Simulation summary

Ba₂O₆TaZr in P4/mmm, #123 / MACE-MPA-0 (machine-learned potential) / lowest optical phonon frequency at Γ (imaginary shown as negative) 76.75 1/cm
LaO₆ScY₂ in R3, #146, on the lattice of LaScBi2O6 / DFT (PBE) / lowest optical phonon frequency at Γ (imaginary shown as negative) 98.43 1/cm / direction-averaged optical dielectric constant 4.443 / directionally averaged long-wavelength refractive index 2.108 / extraordinary minus ordinary refractive index -0.073